Simulation summary

formula; space group; theory; result
Ag2CuHgCl6 (silver copper mercury chloride); P1; r2SCAN+rVV10 shifted to the HSE06 gap; "principal refractive index at 589 nm (axis inclined 59° to c) 2.15; real part of the refractive index at 589 nm with the electric field 51° off the b axis 2.46; index of refraction at 32° to the a-axis for a wavelength of 589 nm 2.80"
LaEuAl2O6 (lanthanum europium aluminum oxide); Imm2; r2SCAN; magnetic moment at the Eu site 6.05 μ_B